{"compound": "lithium niobite (LiNbO₂)", "system": "(112̄0)-oriented surface, film 7.2 angstroms in thickness", "method": "MACE-MPA-0+D3(BJ) (machine-learned potential)", "specific surface energy [J m⁻²]": 2.0}
{"compound": "(101̄0)-oriented NiAs-type vanadium phosphide surface", "system": "film 10.7 angstroms in thickness", "method": "MACE-MPA-0 (machine-learned potential)", "specific surface energy [J m⁻²]": 1.7}
{"compound": "(001)-oriented Al2 O7 Si2 surface", "space_group": "C2/c, no. 15", "system": "film 13.2 angstroms in thickness", "method": "MACE-MPA-0 (machine-learned potential)", "specific surface energy [J m⁻²]": 1.3}
{"compound": "(112̄0)-oriented Al4 Cu1 Ru1 surface", "space_group": "R3̄m, no. 166", "system": "film 4.1 angstroms in thickness", "method": "PET-OMat-S (machine-learned potential)", "specific surface energy [J m⁻²]": 1.3}
{"compound": "(111)-oriented cobalt surface", "space_group": "Fm3̄m, no. 225", "system": "film 12.2 angstroms in thickness", "method": "DFT-LDA", "remark": "doubtful: it includes the strain energy of another functional's geometry", "specific surface energy [J m⁻²]": 2.6, "experiment": "Co (Fm-3m): mean surface energy = 2.282 J/m² (high temperature, near melting point)"}
{"compound": "(0001)-oriented Au3 La1 surface", "space_group": "P6₃/mmc, no. 194", "system": "film 4.7 angstroms in thickness", "method": "DFT (PBEsol)", "specific surface energy [J m⁻²]": 1.1}
{"compound": "(110)-oriented HP3-silicon disulfide surface", "system": "film 9.5 angstroms in thickness", "method": "DFT (PBE)", "remark": "doubtful: it includes the strain energy of another functional's geometry", "specific surface energy [J m⁻²]": 0.6}
{"compound": "(110)-oriented B4 Os1 Ru1 surface", "space_group": "Pmm2, no. 25", "system": "film 12.2 angstroms in thickness", "method": "r2SCAN meta-GGA", "specific surface energy [J m⁻²]": 2.2}
{"compound": "(112̄0)-oriented S1 Se1 Zn2 surface", "space_group": "R3m, no. 160", "system": "film 7.9 angstroms in thickness", "method": "DFT-LDA", "specific surface energy [J m⁻²]": 0.6}
{"compound": "(110)-oriented Al2 Rh1 Ru1 surface", "space_group": "P4/mmm, no. 123", "system": "film 4.2 angstroms in thickness", "method": "DFT-LDA", "remark": "doubtful: it includes the strain energy of another functional's geometry", "specific surface energy [J m⁻²]": 2.7}
{"compound": "Ga2O3", "space_group": "R-3", "system": "(11-20) surface, 10.2 Å film", "method": "MACE-MPA-0 (machine-learned potential)", "specific surface energy [J m⁻²]": 0.9}
{"compound": "(100)-oriented titanium monoselenide surface", "space_group": "Pnma, no. 62", "system": "film 9.6 angstroms in thickness", "method": "DFT (PBE)", "remark": "doubtful: it includes the strain energy of another functional's geometry", "specific surface energy [J m⁻²]": 1.2}
{"compound": "(101̄0)-oriented wurtzite lithium bromide surface", "system": "film 10.7 angstroms in thickness", "method": "PET-MAD-S 1.6+D3(BJ) (machine-learned potential)", "specific surface energy [J m⁻²]": 0.3}
{"compound": "(010)-oriented C3 Hf1 Nb1 Ta1 surface", "space_group": "Imm2, no. 44", "system": "film 9.0 angstroms in thickness", "method": "PET-OMat-S (machine-learned potential)", "specific surface energy [J m⁻²]": 1.3}
{"compound": "(010)-oriented Mo2 Ta1 W1 surface", "space_group": "Cmm2, no. 35", "system": "film 4.6 angstroms in thickness", "method": "r2SCAN meta-GGA", "specific surface energy [J m⁻²]": 3.0}
{"compound": "(010)-oriented O4 Ta1 Ti1 surface", "space_group": "Cmmm, no. 65", "system": "film 6.7 angstroms in thickness", "method": "DFT (PBEsol)", "specific surface energy [J m⁻²]": 0.6}
{"compound": "anatase IrO2", "space_group": "I41/amd", "system": "(110) surface, 8.2 Å film", "method": "SevenNet-l3i5 (machine-learned potential)", "specific surface energy [J m⁻²]": 1.2}
{"compound": "PdIr", "space_group": "R-3m", "system": "(10-11) surface, 9.4 Å film", "method": "r2SCAN meta-GGA", "remark": "doubtful: it includes the strain energy of another functional's geometry", "specific surface energy [J m⁻²]": 2.1}
{"compound": "(100)-oriented La1 Rh1 Si3 surface", "space_group": "I4mm, no. 107", "system": "film 8.6 angstroms in thickness", "method": "DFT (PBEsol)", "remark": "doubtful: it includes the strain energy of another functional's geometry", "specific surface energy [J m⁻²]": 1.4}
{"compound": "(100)-oriented Ga2 In3 surface", "space_group": "I4/mmm, no. 139", "system": "film 6.9 angstroms in thickness", "method": "DFT (PBE)", "specific surface energy [J m⁻²]": 0.4}
{"compound": "tetrataenite (NiFe)", "system": "(110)-oriented surface, film 3.5 angstroms in thickness", "method": "DFT (PBEsol)", "specific surface energy [J m⁻²]": 2.7}
{"compound": "(100)-oriented Br4 F2 Mg3 surface", "space_group": "I4/mmm, no. 139", "system": "film 7.7 angstroms in thickness", "method": "DFT (PBEsol)", "specific surface energy [J m⁻²]": 0.1}
{"compound": "(112̄0)-oriented C2 Ga1 V1 surface", "space_group": "P3m1, no. 156", "system": "film 8.4 angstroms in thickness", "method": "PET-OMAD-S (machine-learned potential)", "specific surface energy [J m⁻²]": 1.5}
{"compound": "(100)-oriented orthorhombic magnesium silicon nitride surface", "system": "film 13.2 angstroms in thickness", "method": "MACE-MPA-0 (machine-learned potential)", "specific surface energy [J m⁻²]": 2.0}
{"compound": "(010)-oriented Cr1 H1 Ti1 surface", "space_group": "Amm2, no. 38", "system": "film 4.8 angstroms in thickness", "method": "PET-OMat-S (machine-learned potential)", "specific surface energy [J m⁻²]": 2.0}
{"compound": "(001)-oriented Si4 Ti1 Zr1 surface", "space_group": "P2/c, no. 13", "system": "film 6.4 angstroms in thickness", "method": "r2SCAN meta-GGA", "specific surface energy [J m⁻²]": 1.9}
{"compound": "(112̄0)-oriented strontium disilicide surface", "space_group": "R3̄m, no. 166", "system": "film 9.7 angstroms in thickness", "method": "r²SCAN+D3(BJ)", "remark": "doubtful: it includes the strain energy of another functional's geometry", "specific surface energy [J m⁻²]": 1.1}
{"compound": "(110)-oriented C1 N1 Zr2 surface", "space_group": "P4/mmm, no. 123", "system": "film 6.9 angstroms in thickness", "method": "PET-MAD-S 1.6 (machine-learned potential)", "specific surface energy [J m⁻²]": 1.7}
{"compound": "HfTiSi2", "space_group": "Pmc21", "system": "(010) surface, 10.3 Å film", "method": "MACE-MPA-0 (machine-learned potential)", "specific surface energy [J m⁻²]": 2.2}
{"compound": "rutile VO2", "space_group": "P42/mnm", "system": "(001) surface, 4.2 Å film", "method": "DFT (PBEsol)", "specific surface energy [J m⁻²]": 1.6}
{"compound": "MnNbC2", "space_group": "P63/mmc", "system": "(10-10) surface, 9.8 Å film", "method": "MACE-MPA-0 (machine-learned potential)", "specific surface energy [J m⁻²]": 1.1}
{"compound": "(112̄0)-oriented caesium oxide surface", "space_group": "R3̄m, no. 166", "system": "film 10.7 angstroms in thickness", "method": "r2SCAN meta-GGA", "remark": "doubtful: it includes the strain energy of another functional's geometry", "specific surface energy [J m⁻²]": 0.2}